Computed values

Within RPBE//rev-vdW-DF2, the surface step CH₂CH₂I* + O* → CH₂ICH* + OH* on the (110) face of molybdenum (remark: only an estimate, as no saddle converged; a reactant or product has no intact minimum) is found to have a barrier height from the separately adsorbed reactants of 0.66 eV.
the reaction Ru(C2H5)Cp(CO)2* + O* → Ru(C2H4)Cp(CO)2* + OH* on Ru(0001) precovered with 5.0 O per nm² (1.59 nm² cell) was studied in r2SCAN+rVV10//rev-vdW-DF2 (remark: the same calculation in rev-vdW-DF2 missed its lab check on clean surfaces' barriers), where its barrier height from the separately adsorbed reactants equals 1.58 eV.
the reaction Rh(MeCp)(chd)* + O* → Rh(cyclo[CH2CHCHCHCHCH])(MeCp)* + OH* on Rh(111) (chd: 1,3-cyclohexadiene) was studied in optB88-vdW//rev-vdW-DF2 (remark: the same calculation in rev-vdW-DF2 missed its lab check), where its barrier height from the separately adsorbed reactants equals 1.18 eV.